Formula & Case & Theory & Remark & Result \\
\hline
α-quartz SiO2 & copper–tin defect pair (Cu_i–Sn_Si), charge 0, spin 1/2, about C1 symmetry, nucleus: Cu with 3 O at 1.97 to 2.05 Å, part of the defect, 3.0 Å from the atom with the most spin & DD-PBE0 on HSE06 geometries & transition-metal guests' couplings missed their lab check; this charge is never the stable one & ⁶³Cu isotropic hyperfine constant -16.8 MHz; ⁶³Cu anisotropic hyperfine constant b (A∥ = a + 2b) -2.62 MHz \\
ZnO & gallium–copper defect pair (GaZn–CuZn), charge +1, spin 1/2, about C1 symmetry, nucleus: Cu with 4 O at 1.91 to 2.20 Å, part of the defect and with the most spin & r2SCAN on HSE06 geometries & transition-metal guests' couplings missed their lab check; much of the isotropic part may be the PAW potential's error; the orbital term is left out, and may be large & ⁶³Cu isotropic hyperfine constant -219 MHz \\
alpha-Al2O3 & copper–nitrogen defect pair (Cu_i–N_O), charge +1, spin 1/2, about C1 symmetry, nucleus: Cu with 1 N at 1.90 Å, 5 O at 1.96 to 2.05 Å and 2 Al at 2.22 to 2.25 Å, part of the defect and with the most spin & HSE06 hybrid DFT & transition-metal guests' couplings missed their lab check; much of the isotropic part may be the PAW potential's error; the orbital term is left out, and may be large & ⁶³Cu isotropic hyperfine constant -63.5 MHz \\
cubic Y2O3 & copper substituting for yttrium (CuY), charge -1, spin 1/2, on the Y site with 6 O at a mean 2.28 Å, about C1 symmetry, nucleus: Cu with 4 O at 1.96 to 2.13 Å, part of the defect and with the most spin & DD-PBE0 on HSE06 geometries & transition-metal guests' couplings missed their lab check; much of the isotropic part may be the PAW potential's error; the orbital term is left out, and may be large & ⁶³Cu isotropic hyperfine constant -320 MHz \\
baddeleyite-type HfO2 & copper–lutetium defect pair (Cu_i–Lu_Hf), charge +1, spin 1/2, about C1 symmetry, nucleus: Cu with 4 O at 1.90 to 1.92 Å and 2 Hf at 2.55 Å, part of the defect and with the most spin & HSE06 hybrid DFT & transition-metal guests' couplings missed their lab check; much of the isotropic part may be the PAW potential's error; the orbital term is left out, and may be large & ⁶³Cu isotropic hyperfine constant -377 MHz \\